Crystal	Functional	Minimum distance across the interface d_min [Å]	Dipole-induced potential shift at the interface [eV]
Cu2ZnSnS4 (100) [I-4] with a LaRu2 (100) [Fd-3m] overlayer	r2SCAN+rVV10	2.36	-2.04
CdS (11-20) [P63mc] with a Co2AlSi2 (11-20) [P-3m1] overlayer	r2SCAN+rVV10	2.27	0.612
Ba2SnO4 (001) [I4/mmm] with a Pd3Sn (100) [Pm-3m] overlayer	r2SCAN+rVV10	2.38	2.54
LaNbO4 (110) [C2/c] with a NiSi2 (111) [Fm-3m] overlayer	r2SCAN+rVV10	1.68	1.85
ZrO2 (111) [Fm-3m] with a Ti2AlN (0001) [P63/mmc] overlayer	r2SCAN+rVV10	2.01	1.34
Bi2O2Se (112) [I4/mmm] with a TiSe (10-10) [P63/mmc] overlayer	r2SCAN+rVV10	2.55	0.0844
P4/mmm TiAl(101) on Pna21 ZnGeN2(010)	r2SCAN+rVV10	1.94	-0.336
BaTe2 (101) [I4/mcm] with a Ti (10-11) [P63/mmc] overlayer, coincidence cell 2	r2SCAN+rVV10	2.64	-0.486
BaNiO3 (10-10) [P63/mmc] with a Pt (111) [Fm-3m] overlayer	r2SCAN+rVV10	2.19	2.84
P6/mmm TiB2(10-12) on R-3m NaTlO2(10-14)	r2SCAN+rVV10	1.84	-0.383
Bi2Se3 (0001) [R-3m] with a TiRu (111) [Pm-3m] overlayer	r2SCAN+rVV10	2.60	-0.300
Cmcm ZrSi2(010) on Pnma Ca3SiO(100)	r2SCAN+rVV10	2.91	3.16